compound & symmetry & system & method & result & experiment \\
\hline
baddeleyite-type HfO$_{2}$ & - & neutral fluorine at an interstitial site (F$_{\mathrm{i}}$), 24-atom cell & HSE06 & calculated largest energy gap near the Fermi level 3.399 eV; calculated occupied-unoccupied gap 2.304 eV; total spin magnetic moment of the cell 1 μ_B; maximum spin magnetic moment on a single atom 0.603 μ_B & undoped HfO2 (monoclinic, P21/c): band gap = 5.7 eV \\
CdPbSeTe(11-20) slab & P3m1 & 4.6 Å film & HSEsol & calculated bandgap energy 2.51 eV & - \\
Li2AuAlAs2(11-20) slab & R3m & d_slab = 8.5 Å & RPBE & VBM depth below vacuum 3.89 eV & - \\
Li$_{4}$SiGeO$_{6}$(010) slab & Cm & 9.5 Å film & GGA-PBEsol & VBM depth below vacuum 6.03 eV & - \\